| compound | case | functional | remark | initial-state ΔBE(O 1s) vs. the O mean in the defect-free film [eV] | defect-induced initial-state shift in the O 1s binding energy of the same atom [eV] |
|---|---|---|---|---|---|
| amorphous InGaZnO4 of low density (5.24 g/cm³) | O atom (bonded to 2 In and 1 Zn; to 1 In and 2 Zn without the defect; 2.77 Å from the defect) at an O vacancy holding one H (charge -1; as H on metal; the missing O was bonded to 1 In and 2 Zn; nearest metals In at 1.7 Å, Zn at 1.8 Å, Zn at 1.9 Å, Zn at 2.5 Å and Zn at 3.2 Å) | r2SCAN meta-GGA | not checked against measurements; a learned potential made the glass; metals trap two of the electrons, and in HSE06 such forms are almost never as stable as charge +1; without the cell's charged background, about 0.2 eV higher per unit of positive charge; with the core hole its sign may differ | -0.15 | 0.08 |
| amorphous phase of In-Ga-Zn-O with 2:2:1 cation stoichiometry | O atom (bonded to 1 In and 2 Ga; 3.44 Å from the defect) at interstitial H (charge -1; as a hydroxyl; nearest metals In at 2.6 Å, In at 2.8 Å, In at 2.9 Å, Ga at 3.0 Å and In at 3.1 Å) | r2SCAN meta-GGA | not checked against measurements; a learned potential made the glass; the structure isn't a minimum in HSE06; metals trap two of the electrons, and in HSE06 such forms are almost never as stable as charge +1; includes a lasting rearrangement of the glass; without the cell's charged background, about 0.2 eV higher per unit of positive charge; with the core hole its sign may differ | 0.19 | -0.04 |
| glassy Ga2O3 | O atom (bonded to 3 Ga; 2.48 Å from the defect) at interstitial H (charge -1; as a hydroxyl; nearest metals Ga at 2.4 Å, Ga at 2.4 Å, Ga at 2.8 Å, Ga at 3.0 Å and Ga at 3.3 Å) | r2SCAN meta-GGA | not checked against measurements; a learned potential made the glass; metals trap two of the electrons, and in HSE06 such forms are almost never as stable as charge +1; includes a lasting rearrangement of the glass; without the cell's charged background, about 0.2 eV higher per unit of positive charge; with the core hole its sign may differ | 0.02 | -0.09 |
| amorphous phase of In-Ga-Zn-O with 3:2:1 cation stoichiometry | O atom (bonded to 3 In and 1 Zn; 3.06 Å from the defect) at interstitial H (charge -1; as a hydroxyl; nearest metals Zn at 2.6 Å, Ga at 2.6 Å, In at 2.8 Å, Ga at 2.9 Å and Zn at 3.3 Å) | r2SCAN meta-GGA | not checked against measurements; a learned potential made the glass; metals trap two of the electrons, and in HSE06 such forms are almost never as stable as charge +1; includes a lasting rearrangement of the glass; without the cell's charged background, about 0.2 eV higher per unit of positive charge; with the core hole its sign may differ | -0.09 | 0.12 |
| glassy In2O3 | O atom (bonded to 4 In; 2.91 Å from the defect) at interstitial H (charge -1; as H on metal; nearest metals In at 1.8 Å, In at 2.0 Å, In at 3.1 Å, In at 3.4 Å and In at 3.4 Å) | r2SCAN meta-GGA | not checked against measurements; a learned potential made the glass; usually not the lowest form at this charge; includes a lasting rearrangement of the glass; without the cell's charged background, about 0.2 eV higher per unit of positive charge; with the core hole its sign may differ | 0.23 | -0.12 |
| amorphous phase of In-Ga-Zn-O with 3:1:1 cation stoichiometry | O atom (bonded to 1 In, 1 Ga and 1 Zn; 2.00 Å from the defect) at interstitial H (charge -1; as a hydroxyl; nearest metals Ga at 2.4 Å, Zn at 2.7 Å, Ga at 2.8 Å, Zn at 2.8 Å and Zn at 3.0 Å) | r2SCAN meta-GGA | not checked against measurements; a learned potential made the glass; it may ionize in a larger cell; metals trap two of the electrons, and in HSE06 such forms are almost never as stable as charge +1; includes a lasting rearrangement of the glass; without the cell's charged background, about 0.2 eV higher per unit of positive charge; with the core hole its sign may differ | -0.27 | 0.23 |
| amorphous phase of In-Ga-Zn-O with 3:1:2 cation stoichiometry | O atom (bonded to 3 In; 3.54 Å from the defect) at an O vacancy (charge +2; the missing O was bonded to 1 In, 1 Ga and 2 Zn; nearest metals Zn at 2.0 Å, Zn at 2.3 Å, In at 2.6 Å, Ga at 2.6 Å and In at 3.3 Å) | r2SCAN meta-GGA | not checked against measurements; a learned potential made the glass; without the cell's charged background, about 0.2 eV higher per unit of positive charge; with the core hole its sign may differ | -0.43 | 0.00 |
| amorphous phase of In-Ga-Zn-O with 2:1:1 cation stoichiometry | O atom (bonded to 2 In and 2 Zn; 3.98 Å from the defect) at interstitial H (charge -1; as a hydroxyl; nearest metals In at 2.5 Å, In at 2.7 Å, Zn at 2.8 Å, Zn at 2.8 Å and In at 2.9 Å) | r2SCAN meta-GGA | not checked against measurements; a learned potential made the glass; the structure isn't a minimum in HSE06; metals trap two of the electrons, and in HSE06 such forms are almost never as stable as charge +1; includes a lasting rearrangement of the glass; without the cell's charged background, about 0.2 eV higher per unit of positive charge; with the core hole its sign may differ | 0.17 | 0.09 |
| non-crystalline In-Zn oxide of metal composition In:Zn = 1:5 | O atom (bonded to 1 In and 3 Zn; 2.85 Å from the defect) at an O vacancy (charge 0; the missing O was bonded to 4 Zn; nearest metals Zn at 1.5 Å, Zn at 1.8 Å, Zn at 2.0 Å, Zn at 2.4 Å and Zn at 3.2 Å) | r2SCAN meta-GGA | not checked against measurements; a learned potential made the glass; with the core hole its sign may differ | 0.60 | -0.05 |
| non-crystalline In-Zn oxide of metal composition In:Zn = 5:1 | O atom (bonded to 3 In; 3.50 Å from the defect) at an O vacancy (charge 0; the missing O was bonded to 4 In; nearest metals In at 1.8 Å, In at 2.0 Å, In at 2.8 Å, In at 2.8 Å and In at 3.7 Å) | r2SCAN meta-GGA | not checked against measurements; a learned potential made the glass; the structure isn't a minimum in HSE06; it may ionize in a larger cell; includes a lasting rearrangement of the glass; with the core hole its sign may differ | -0.27 | -0.14 |
| non-crystalline In-Ga oxide of metal composition In:Ga = 3:1 | O atom (bonded to 3 In and 1 Ga; 3.57 Å from the defect) at an O vacancy (charge +2; the missing O was bonded to 3 In and 1 Ga; nearest metals Ga at 1.9 Å, In at 2.3 Å, In at 2.5 Å, In at 2.5 Å and In at 3.4 Å) | r2SCAN meta-GGA | not checked against measurements; a learned potential made the glass; includes a lasting rearrangement of the glass; without the cell's charged background, about 0.2 eV higher per unit of positive charge; with the core hole its sign may differ | 0.58 | -0.06 |
| amorphous phase of In-Ga-Zn-O with 10:1:1 cation stoichiometry | O atom (neighbours Zn at 1.99 Å (which has 4 O), Zn at 2.07 Å (5 O), In at 2.13 Å (4 O), In at 2.16 Å (4 O); 2.43 Å from the defect) at an O vacancy (charge 0; the missing O was bonded to 4 In; nearest metals In at 2.0 Å, In at 2.0 Å, In at 2.5 Å, In at 3.0 Å and Zn at 3.4 Å) | r2SCAN meta-GGA | not checked against measurements; a learned potential made the glass; it may ionize in a larger cell; with the core hole its sign may differ | 0.55 | 0.37 |
| non-crystalline In-Ga oxide of metal composition In:Ga = 2:1 | O atom (bonded to 3 Ga; 3.63 Å from the defect) at an O vacancy (charge +2; the missing O was bonded to 3 In and 1 Ga; nearest metals Ga at 2.1 Å, In at 2.4 Å, In at 2.6 Å, Ga at 3.2 Å and In at 3.3 Å) | r2SCAN meta-GGA | not checked against measurements; a learned potential made the glass; without the cell's charged background, about 0.2 eV higher per unit of positive charge; with the core hole its sign may differ | 0.52 | -0.14 |
| amorphous phase of In-Ga-Zn-O with 5:1:6 cation stoichiometry | O atom (bonded to 4 Zn; 3.41 Å from the defect) at an O vacancy (charge 0; the missing O was bonded to 2 In and 2 Zn; nearest metals Zn at 2.1 Å, In at 2.3 Å, Zn at 2.3 Å, In at 2.5 Å and Zn at 2.9 Å) | r2SCAN meta-GGA | not checked against measurements; a learned potential made the glass; it may ionize in a larger cell; with the core hole its sign may differ | 0.13 | 0.26 |
| amorphous Ga-Zn oxide (Ga:Zn = 2:1) | O atom (bonded to 2 Ga and 1 Zn; 3.00 Å from the defect) at interstitial H (charge -1; as a hydroxyl; nearest metals Ga at 2.5 Å, Ga at 2.5 Å, Zn at 2.6 Å, Zn at 2.7 Å and Ga at 3.1 Å) | r2SCAN meta-GGA | not checked against measurements; a learned potential made the glass; metals trap two of the electrons, and in HSE06 such forms are almost never as stable as charge +1; includes a lasting rearrangement of the glass; without the cell's charged background, about 0.2 eV higher per unit of positive charge; with the core hole its sign may differ | -0.10 | -0.31 |
| amorphous In-Ga-Zn oxide (In:Ga:Zn = 4:2:3) | O atom (bonded to 1 In and 2 Ga; 3.87 Å from the defect) at interstitial H (charge -1; as a hydroxyl; nearest metals In at 2.3 Å, In at 2.5 Å, Zn at 2.5 Å, In at 2.6 Å and In at 2.8 Å) | r2SCAN meta-GGA | not checked against measurements; a learned potential made the glass; metals trap two of the electrons, and in HSE06 such forms are almost never as stable as charge +1; without the cell's charged background, about 0.2 eV higher per unit of positive charge; with the core hole its sign may differ | 0.60 | 0.14 |